DFT results

hybrid DFT (HSE06) run on Ra2BaBr6 in I4/mmm finished: calculated smallest direct gap = 5.74 eV
mBJ run on Ga6P7H3 in R3, rhombohedral finished: calculated offset of the smallest direct gap above Eg from the modified Becke–Johnson (mBJ) potential = 0.42 eV
DFT (r2SCAN) run on BeOsHf in P-62m, hexagonal finished: density = 13.85 g/cc, E_hull (compound itself excluded from the hull) = 380 meV atom⁻¹, cohesive energy (E_coh) = 6.36 eV/atom, N(EF) = 0.70 per eV per atom
DFT (PBE) run on Ca2BeN5 in R-3m, rhombohedral finished: density = 2.05 g/cc, E_hull (compound itself excluded from the hull) = 256 meV atom⁻¹, cohesive energy (E_coh) = 4.60 eV/atom, N(EF) = 0.15 per eV per atom
r2SCAN+U run on Ba3Fe2O7 in Pm finished: max. atomic moment = 3.66 Bohr magnetons, magnetization = 0.00 T, min(E_non-FM) − EFM = -11 meV per magnetic atom
DFT (r2SCAN) run on plutonium(III) oxysulfide (Pu2O2S) in P-3m1, trigonal finished: bulk modulus K = 106 GPa
r2SCAN+rVV10 run on V2O2F in C2/m, monoclinic finished: ΔHf = -2.72 eV/atom
DFT (r2SCAN) run on perovskite LuGaO3 in Pnma finished: ΔHf = -2.97 eV/atom